| crystal | system | method | remark | result |
|---|---|---|---|---|
| amorphous In-Ga-Zn-O (In:Ga:Zn = 1:3:2) | O atom (bonded to 2 Ga and 1 Zn; 3.67 Å from the defect) at an O vacancy holding one H (charge -1; as H on metal; the missing O was bonded to 1 In, 1 Ga and 2 Zn; nearest metals Zn at 1.4 Å, Ga at 1.6 Å, Zn at 2.3 Å, In at 2.4 Å and Ga at 3.4 Å) | LAK on r2SCAN geometries | such values missed their lab check; a learned potential made the glass; it may ionize in a larger cell; metals trap two of the electrons, and in HSE06 such forms are almost never as stable as charge +1 | oxygen-17 quadrupolar coupling C_Q 4.06 MHz |
| amorphous InGaZnO4 of low density (5.24 g/cm³) | O atom (bonded to 1 In and 2 Ga; 2.62 Å from the defect) at interstitial H (charge -1; as H on metal; nearest metals In at 1.9 Å, In at 2.1 Å, Ga at 3.1 Å, Zn at 3.3 Å and Zn at 3.5 Å) | LAK on r2SCAN geometries | such values missed their lab check; a learned potential made the glass; usually not the lowest form at this charge | oxygen-17 quadrupolar coupling C_Q 5.58 MHz |
| amorphous ternary oxide containing indium and gallium in a mole ratio of 3 to 1 | O atom (bonded to 3 In and 1 Ga at 1.98 to 2.25 Å), pristine, quenched model 3 | r2SCAN with semicore states | such values missed their lab check; a learned potential made the glass | oxygen-17 quadrupolar coupling C_Q -2.48 MHz |
| amorphous In-Ga-Zn-O (In:Ga:Zn = 5:1:6) | O atom (bonded to 2 In, 1 Ga and 1 Zn; 2.63 Å from the defect) at an O vacancy holding one H (charge -1; as H on metal; the missing O was bonded to 3 In; nearest metals In at 1.9 Å, In at 2.2 Å, In at 2.4 Å, In at 2.5 Å and Ga at 3.6 Å) | LAK on r2SCAN geometries | such values missed their lab check; a learned potential made the glass; it may ionize in a larger cell; metals trap two of the electrons, and in HSE06 such forms are almost never as stable as charge +1; includes a lasting rearrangement of the glass | oxygen-17 quadrupolar coupling C_Q 1.73 MHz |
| amorphous In-Ga-Zn-O (In:Ga:Zn = 4:2:3) | O atom (bonded to 1 In, 1 Ga and 1 Zn; 3.04 Å from the defect) at an O vacancy (charge +2; the missing O was bonded to 3 In and 1 Ga; nearest metals In at 2.0 Å, In at 2.4 Å, In at 2.7 Å, Ga at 2.9 Å and In at 3.2 Å) | r2SCAN meta-GGA | such values missed their lab check; a learned potential made the glass | oxygen-17 quadrupolar coupling C_Q 7.24 MHz; electric field gradient asymmetry parameter 0.35 |
| a-In2O3 | O atom (bonded to 3 In at 2.03 to 2.07 Å) (the higher in coupling of 2 such), pristine, quenched model 2 | HSE06 on r2SCAN geometries | such values missed their lab check; a learned potential made the glass | oxygen-17 quadrupolar coupling C_Q 6.45 MHz |
| amorphous In-Ga-Zn-O (In:Ga:Zn = 2:2:1) | O atom (bonded to 1 In and 2 Ga; 3.74 Å from the defect) at interstitial H (charge -1; as H on metal; nearest metals Ga at 1.8 Å, In at 2.0 Å, In at 2.7 Å, In at 3.0 Å and Ga at 3.0 Å) | HSE06 on r2SCAN geometries | such values missed their lab check; a learned potential made the glass; usually not the lowest form at this charge | oxygen-17 quadrupolar coupling C_Q 5.92 MHz |
| amorphous ternary oxide containing gallium and zinc in a mole ratio of 1 to 5 | O atom (bonded to 2 Ga and 1 Zn; 3.44 Å from the defect) at an O vacancy holding two H (charge +2; as one H on metal and a hydroxyl; the missing O was bonded to 2 Ga and 1 Zn; nearest metals Ga at 1.4 Å, Zn at 1.9 Å, Ga at 2.3 Å, Zn at 3.6 Å and Zn at 3.6 Å) | LAK on r2SCAN geometries | such values missed their lab check; a learned potential made the glass; includes a lasting rearrangement of the glass | oxygen-17 quadrupolar coupling C_Q 5.47 MHz |
| amorphous In-Ga-Zn-O (In:Ga:Zn = 3:1:2) | O atom (bonded to 1 In, 1 Ga and 2 Zn at 1.84 to 2.48 Å), pristine, quenched model 4 | r2SCAN meta-GGA | such values missed their lab check; a learned potential made the glass | oxygen-17 quadrupolar coupling C_Q 4.20 MHz; electric field gradient asymmetry parameter 0.37 |
| amorphous In-Zn oxide (In:Zn = 1:2) | O atom (bonded to 1 In and 3 Zn; 3.64 Å from the defect) at interstitial H (charge -1; as a hydroxyl; nearest metals Zn at 2.3 Å, Zn at 2.4 Å, Zn at 2.5 Å, In at 2.8 Å and Zn at 3.0 Å) | r2SCAN meta-GGA | such values missed their lab check; a learned potential made the glass; metals trap two of the electrons, and in HSE06 such forms are almost never as stable as charge +1 | oxygen-17 quadrupolar coupling C_Q -2.33 MHz; electric field gradient asymmetry parameter 0.71 |
| amorphous In-Ga-Zn-O (In:Ga:Zn = 1:1:4) | O atom (bonded to 3 In and 1 Ga; to 2 In, 1 Ga and 1 Zn without the defect; 3.10 Å from the defect) at an O vacancy holding one H (charge -1; as H on metal; the missing O was bonded to 1 In and 3 Zn; nearest metals Ga at 1.5 Å, In at 1.8 Å, Zn at 2.5 Å, Zn at 2.6 Å and Zn at 3.3 Å) | HSE06 on r2SCAN geometries | such values missed their lab check; a learned potential made the glass; metals trap two of the electrons, and in HSE06 such forms are almost never as stable as charge +1 | oxygen-17 quadrupolar coupling C_Q -3.86 MHz |
| amorphous Ga2O3 | O atom (bonded to 3 Ga; 2.43 Å from the defect) at an O vacancy (charge +2; the missing O was bonded to 4 Ga; nearest metals Ga at 1.9 Å, Ga at 2.1 Å, Ga at 2.4 Å, Ga at 2.6 Å and Ga at 3.1 Å) | r2SCAN meta-GGA | such values missed their lab check; a learned potential made the glass | oxygen-17 quadrupolar coupling C_Q 6.32 MHz; electric field gradient asymmetry parameter 0.60 |
| amorphous In-Ga-Zn oxide (In:Ga:Zn = 2:1:2) | O atom (bonded to 2 In and 2 Zn; 3.17 Å from the defect) at an O vacancy holding one H (charge +1; as H on metal; the missing O was bonded to 1 In, 1 Ga and 1 Zn; nearest metals Ga at 1.6 Å, Zn at 2.0 Å, In at 2.4 Å, Zn at 3.5 Å and Zn at 3.7 Å) | LAK on r2SCAN geometries | such values missed their lab check; a learned potential made the glass; the sign means little, as η is near 1 | oxygen-17 quadrupolar coupling C_Q -1.76 MHz |
| amorphous In-Ga oxide (In:Ga = 1:1) | O atom (bonded to 2 In and 1 Ga; 3.91 Å from the defect) at an O vacancy holding two H (charge 0; as two H on metals; the missing O was bonded to 1 In and 2 Ga; nearest metals Ga at 1.9 Å, Ga at 2.0 Å, In at 2.2 Å, In at 3.2 Å and Ga at 3.2 Å) | r2SCAN meta-GGA | such values missed their lab check; a learned potential made the glass | oxygen-17 quadrupolar coupling C_Q 5.09 MHz; electric field gradient asymmetry parameter 0.54 |
| amorphous In-Ga-Zn-O (In:Ga:Zn = 1:1:2) | O atom (bonded to 1 Ga and 3 Zn at 1.90 to 2.04 Å), pristine, quenched model 4 | HSE06 on r2SCAN geometries | such values missed their lab check; a learned potential made the glass | oxygen-17 quadrupolar coupling C_Q -3.30 MHz |
| amorphous In-Ga-Zn-O (In:Ga:Zn = 2:1:1) | O atom (bonded to 2 In and 2 Ga; 2.52 Å from the defect) at interstitial H (charge -1; as H on metal; nearest metals In at 1.9 Å, In at 2.0 Å, Ga at 3.2 Å, Ga at 3.3 Å and In at 3.3 Å) | r2SCAN meta-GGA | such values missed their lab check; a learned potential made the glass; usually not the lowest form at this charge | oxygen-17 quadrupolar coupling C_Q 4.22 MHz; electric field gradient asymmetry parameter 0.71 |